Simulation summary

We ran r2SCAN on Sr$_{4}$IrO$_{7}$ [P$\bar{4}$2$_{1}$m] and found that its ρ$_{calc}$ is 5.02 g/cm³ and its cohesive energy of the solid is 4.81 eV atom⁻¹.